compound, space group, case, theory, remark, result
bare TiN(100), -, "O atom (bonded to C, and to Ti of the surface; O-C 1.23 Å, O-surface Ti 2.11 Å) of intact adsorbed Mo(CO)6, coverage 0.86 per nm²", r2SCAN on r2SCAN+rVV10 geometries, -, "Q_Bader of O (ground state) -1.24 e; Bader atomic charge q(O) in the core-hole final state, hole charge counted -0.79 e; extra electrons in the adsorbate's Bader volumes with the core hole relative to the ground state (overestimate of charge transfer) 0.87"
BCl⁻ + H dissociation channel of electron attachment to an isolated BHCl molecule, -, -, ωB97M-V//ωB97X-D3(BJ), not checked against measurements, 0 K thermochemical limit for the reaction 2.73 eV
"SiF4 adsorbed on hydroxylated hexagonal La2O3(0001), with 10.0 OH per nm²", -, "coverage 0.83 per nm², intact", rev-vdW-DF2//r2SCAN+rVV10, "not checked against measurements; one of several forms of this termination; the surface is metastable, as it has a lower form; a bond of the surface opens", adsorption energy (negative if bound) -2.14 eV
AlN, P63mc, "ordered alloy with Mn on 1 of 8 Al sites, wurtzite structure, neutral Al7MnN8 cell of symmetry P3m1, in tension along [0001], other stresses relaxed", r²SCAN, -, energy relative to the unstrained structure at 1% tensile strain 0.8 meV atom⁻¹; energy relative to the unstrained structure at 2.5% tensile strain 5.4 meV atom⁻¹; energy relative to the unstrained structure at 5% tensile strain 21.2 meV atom⁻¹; energy relative to the unstrained structure at 7.5% tensile strain 47.4 meV atom⁻¹; energy relative to the unstrained structure at 10% tensile strain 85.9 meV atom⁻¹; energy relative to the unstrained structure at 12.5% tensile strain 135.4 meV atom⁻¹
gas-phase ligand exchange NiCp2 + AlH3 → NiHCp + AlH2Cp, -, -, ωB97M-V//ωB97X-D3(BJ), not checked against measurements, ΔHr(T = 298 K) 83.6 kJ/mol; Gibbs free energy change for the reaction at 100 °C and 1 bar 61.9 kJ/mol; Gibbs free energy change for the reaction at 200 °C and 1 bar 56.2 kJ/mol; Gibbs free energy change for the reaction at 300 °C and 1 bar 50.4 kJ/mol; Gibbs free energy change for the reaction at 400 °C and 1 bar 44.7 kJ/mol
α-quartz SiO2(10-10) with 7.6 vicinal silanols per nm², -, "band of the Si-O stretch of OH bonded to Si (mixed with the motion of the slab's own bonds; the lower in wavenumber of 2 such; 5 modes per cell), supercell cross-section 1.3 nm²", rev-vdW-DF2, not checked against measurements, "infrared intensity I⊥ (per cell, field perpendicular to the surface plane) 19 km/mol"
Nb2B3, Cmcm, "(110) top surface, current along [001], single crystal with fully diffuse surfaces", r2SCAN + a Boltzmann size-effect model, not checked against measurements; its bulk resistivity comes from a calculation that missed its lab check, "line resistivity at 295 K (5 nm CD, aspect ratio 1) 23.7 μΩ cm; line resistivity at 295 K (10 nm CD, aspect ratio 1) 16.2 μΩ cm; line resistivity at 295 K (20 nm CD, aspect ratio 1) 12.3 μΩ cm"
hydroxylated (-111) surface of monoclinic HfO2 with 2.3 terminal and 2.3 bridging OH groups per nm², -, "C atom (bonded to H and 3 F) of intact adsorbed CHF3, surface concentration Γ = 0.76 nm⁻²", r2SCAN ΔSCF on r2SCAN+rVV10 geometries, "its lab check passed, but had no case like this; less sure, as electrons probably drifted into a level that the hole pulls down", "C 1s core ionization energy (relative to the vacuum level of the surface with no adsorbate, calibrated using one experimental peak) 297.68 eV"
adsorbate-free Si0.25Ge0.75(001)-(2×1) with its in-plane lattice constrained to that of Si (−3.0%), -, "reaction Si2H6(g) → Si2H5* + H* (dissociative adsorption) at the two atoms of one dimer (bare Si and bare Si), periodic surface cell, 2.36 nm²", transition-state theory on r2SCAN+rVV10, this method missed its lab check on barriers; one random arrangement of the alloy, "log10 of the reaction rate per free site in s⁻¹ from the gas at 1 Torr and 300 °C 4.1; log10 of the reaction rate per free site in s⁻¹ from the gas at 1 Torr and 400 °C 3.7; log10 of the reaction rate per free site in s⁻¹ from the gas at 1 Torr and 500 °C 3.4; log10 k (s⁻¹) for barrier crossing from the adsorbed state, 300 °C 9.6; log10 k (s⁻¹) for barrier crossing from the adsorbed state, 400 °C 10.0; log10 k (s⁻¹) for barrier crossing from the adsorbed state, 500 °C 10.2"
the reaction H2* → 2 H* on Ru(0001) precovered with 9.8 CO per nm², -, 1.02 nm² cell, RPBE//rev-vdW-DF2, not checked against measurements, "energy change of the surface reaction, each species adsorbed on its own -0.58 eV"
ordered Ge0.25Si0.75, #115, "Zr_Ge, ordered phase of the alloy", r2SCAN with HSE06 band edges, this method missed its lab check, single stable charge state of the dopant 0.00 e
aqueous [Cu(C3H3NS)(H2O)5]²⁺, -, "octahedral, doublet, ligand bound by 1 ring N; ligand, in any protonation state: thiazole", B3LYP-D4/C-PCM with 12 explicit outer waters, -, mean Cu–N_ring bond distance 1.992 Å; average Cu–OH₂ bond length 2.199 Å; number of H-bonds donated to outer-shell waters 10; count of accepted hydrogen bonds from outer-sphere water 5
the gas-phase ion-pair formation e⁻ + MoOCl(NMe2) → MoO(NMe2)⁺ + Cl⁻ + e⁻, -, -, ωB97M-V//ωB97X-D3(BJ), not checked against measurements; a ground state's spin is unsure, 0 K thermochemical limit for the reaction 8.01 eV
α-quartz GeO2, -, "F_O, charge 0, spin 1/2, about C1 symmetry, nucleus: O with 2 Ge at 1.74 to 1.78 Å, 1.78 Å from the atom with the most spin", HSE06, this charge is never the stable one, Fermi contact hyperfine coupling a_iso of ¹⁷O -58.5 MHz; anisotropic part b of the ¹⁷O hyperfine interaction (A∥ = a_iso + 2b) -19.7 MHz; nuclear quadrupole coupling constant of ¹⁷O -7.01 MHz; asymmetry parameter of the electric-field-gradient (EFG) tensor 0.74; local spin population from Voronoi analysis 0.113 electrons; atomic s spin population ρs (PAW sphere) 0.007 electrons
"monolayer MoS2, with one top S in 16 missing", -, "etch step HBr(g) → Br (on 1 Mo) + H (on 2 Mo) (HBr splitting its H-Br bond, starting over Mo and S), 1.40 nm^2 surface supercell", RPBE//r2SCAN+rVV10, not checked against measurements, activation energy from the adsorbed state 0.81 eV; TS energy relative to separated reactants 0.94 eV; activation barrier in the reverse direction 0.29 eV; overall activation barrier (maximum energy increase from any state to a subsequent one) 0.94 eV
short-circuited NiSi2(001)/ZrO2(001)/NiSi2(001) capacitor with a ferroelectric Pca2_1 film and Ni-terminated electrodes, -, "8-cation-plane slab, NiSi2 in the fluorite structure epitaxially strained to the slab, atomically abrupt contacts, no domain walls, zero of polarization at cubic fluorite", r2SCAN+rVV10, not checked against measurements, minimum principal strain of the electrode matched to the film (tensile positive) -5.8 %; highest eigenvalue of the in-plane strain tensor of the electrode matched to the film (tension positive) -1.9 %
GaP, -, "phosphorus vacancies, defect charge +3, concentration 1e20 cm⁻³, carrier-phonon scattering not included", PBEsol (partly with r2SCAN force constants) + T-matrix and Boltzmann transport, the same calculation in r2SCAN missed its lab check on dopants that give free carriers; the defect's scattering is probably a little low; a lower structure may have been missed; this charge state may not be the stable one, lattice thermal conductivity at room temperature with a boundary scattering length of 20 nm 5.33 W m-1 K-1; lattice thermal conductivity at room temperature with a boundary scattering length of 100 nm 9.48 W m-1 K-1; lattice thermal conductivity at room temperature with a boundary scattering length of 1000 nm 14.9 W m-1 K-1
Mo2CoB2, #71, -, RPBE + Boltzmann transport, the same calculation in r2SCAN missed its lab check, "EMFP at 295 K, ∥ a (ρλ product / phonon-limited resistivity) 5.04 nm; electron mean free path in the b direction at 295 K, as the ρλ product over the electron-phonon resistivity 5.36 nm; phonon-limited electron mean free path at 295 K along the c axis, calculated as ρλ divided by the phonon-limited resistivity 5.15 nm; a-axis electron mean free path at 295 K (current-weighted average) 5.34 nm; λe along b (current-weighted, T = 295 K) 5.79 nm; current-weighted electron mean free path along the c axis at 295 K 5.51 nm"
sublimation 1/2 Ga2(C3H7S)6(s) → GaC9H21S3(g) (C3H7S has SMILES CC(C)[S-]), -, "molecular crystal, space group P-1, 1 formula unit per primitive cell, hypothetical packing copied from the Al analogue, an ordered model of a disordered crystal", r2SCAN+rVV10//rev-vdW-DF2, the same calculation in rev-vdW-DF2 missed its lab check on differences between like compounds, static sublimation energy without vibrational contributions 147.0 kJ/mol; heat of sublimation at 298 K (approximated as static energy − 2RT) 142.0 kJ/mol
a-InGaZnO (In:Ga:Zn = 2:1:2), -, "Zn atom (bonded to 5 O; 3.73 Å from the defect) at an O vacancy holding one H (charge +1; as H on metal; the missing O was bonded to 2 In, 1 Ga and 1 Zn; nearest metals Zn at 1.9 Å, In at 2.2 Å, Ga at 2.4 Å, In at 2.6 Å and Zn at 3.1 Å)", r²SCAN, "not checked against measurements; a learned potential made the glass; without the cell's charged background, about 0.2 eV higher per unit of positive charge; with the core hole its sign may differ", "Zn 1s binding energy shift in the initial-state approximation, relative to the Zn mean in the pristine film -0.11 eV; initial-state Zn 1s core-level shift (CLS) from the same atom's binding energy in the pristine structure 0.00 eV"
one Al atom on a free-standing octahedral (1T) PtSe2 monolayer missing one Se atom from its upper face, -, -, HSE06+rVV10 on r2SCAN+rVV10 geometries, not checked against measurements; may not be converged; leaving the opening costs more, "activation energy for passing through the sheet from above, starting from the landing site 2.83 eV; activation energy for passing through the sheet from below, starting from the landing site 0.18 eV"
clean Si-Co-Si trilayer-terminated CoSi2(111), -, "C atom (bonded to 3 H and N; one of 8 alike) of intact adsorbed Hf(NMe2)4, surface concentration Γ = 0.91 nm⁻²", PBEsol ΔSCF on r2SCAN+rVV10 geometries, not checked against measurements, vacuum-referenced C 1s binding-energy shift (work function of the adsorbate-free surface added) vs. C bonded to 3 H and N in gas-phase tetrakis(dimethylamino)hafnium -0.36 eV
a-InGaZnO (In:Ga:Zn = 1:4:1), -, "Ga atom (bonded to 5 O; 3.29 Å from the defect) at interstitial H (charge -1; as a hydroxyl; nearest metals Ga at 2.4 Å, In at 2.4 Å, Ga at 2.6 Å, Ga at 2.7 Å and Ga at 3.3 Å)", r²SCAN, "such values missed their lab check; a learned potential made the glass; metals trap two of the electrons, and in HSE06 such forms are almost never as stable as charge +1; includes a lasting rearrangement of the glass", NQCC C_Q for Ga-71 -8.9 MHz; EFG tensor asymmetry 0.82
Si substituting for Cu at the metastable form of the coincidence interface of Al-terminated θ-CuAl2(001) with Ta-terminated WC-type TaN(0001), -, "most open Cu site, solute density 1/1.08 nm⁻², coincidence cell 3:15, twist 15°, ε(TaN) = 0.1%, -3.7%", r²SCAN, "not checked against measurements; an idealized interface, with no sites tried inside the TaN; the clean interface may be only metastable", "solute binding energy relative to a substitutional site in bulk CuAl2, negative if bound -1.27 eV"
gaseous Co(tmeda), -, name: (tetramethylethylenediamine)cobalt, r2SCAN-D4//ωB97X-D3(BJ), not checked against measurements, vertical detachment energy (VDE) of the anion as a loosely bound fragment complex 1.11 eV
elementary step CH2OH* + * → CHOH* + H* on Mo3Si(110) with Si termination, -, -, RPBE//rev-vdW-DF2, not checked against measurements, "energy change of the surface reaction, each species adsorbed on its own 0.71 eV"
the gas-phase dissociative electron attachment e⁻ + tmeda → (CH3)2NCH2CH2N(CH2)CH3 + H⁻, -, parent molecule: tetramethylethylenediamine, B2GP-PLYP-D3(BJ)//ωB97X-D3(BJ), not checked against measurements, 0 K thermochemical limit for the reaction 3.27 eV
4H-SiC, P63mc, "Ti on Si's site, 4H polytype, charge -1, spin 1/2, on the quasi-cubic site of Si, about C1 symmetry, nucleus: Si with 4 C at 1.84 to 1.90 Å, 3.18 Å from the atom with the most spin, the lower in isotropic coupling's size of 2 such", HSE06, not fully relaxed; sensitive to the k-mesh, local spin population from Voronoi analysis 0.010 electrons; atomic s spin population ρs (PAW sphere) 0.003 electrons; spin-up minus spin-down p occupation in the atom's PAW sphere 0.002 electrons; integrated d spin density inside the atomic PAW sphere 0.001 electrons
Ta_Mo+V_Te defect complex in free-standing 2H-MoTe2 single layer, -, -, r2SCAN+rVV10, such values missed their lab check, (0/1-) acceptor level above the valence band 0.42 eV; (0/1-) acceptor level below the conduction band 0.76 eV; vacuum-referenced (0/-1) charge transition level -4.66 eV; (1-/2-) double acceptor level above the valence band 1.68 eV; (1-/2-) double acceptor level below the conduction band -0.50 eV; vacuum-referenced (-1/-2) charge transition level -3.40 eV
InGaZnO4 (amorphous), -, "Zn atom (bonded to 4 O; 2.97 Å from the defect) at interstitial H (charge -1; as H on metal; nearest metals Ga at 1.5 Å, Zn at 2.3 Å, Ga at 2.5 Å, Ga at 2.9 Å and Zn at 3.0 Å)", r²SCAN, "not checked against measurements; a learned potential made the glass; the structure isn't a minimum in HSE06; usually not the lowest form at this charge; without the cell's charged background, about 0.2 eV higher per unit of positive charge; with the core hole its sign may differ", "Zn 1s binding energy shift in the initial-state approximation, relative to the Zn mean in the pristine film -0.14 eV; initial-state Zn 1s core-level shift (CLS) from the same atom's binding energy in the pristine structure 0.11 eV"
alpha-GeTe, -, Be_Ge, HSE06, this method missed its lab check, single stable charge state of the dopant 0.00 e
bare Cu(111), -, "surface Cu atom (bonded to 9 Cu, and to Si of the adsorbate; level with the adsorbate-free surface's top heavy atom) beside reacted SiMeCl3 (split into CH3Cl2Si (on Cu) and Cl (on Cu)), coverage 1.14 per nm²", r2SCAN+rVV10, other products may be lower, shortest Cu–Cu bond length 2.48 Å; largest bond length d(Cu–Cu) 2.55 Å; r(Cu_surf–Si_ads) 2.25 Å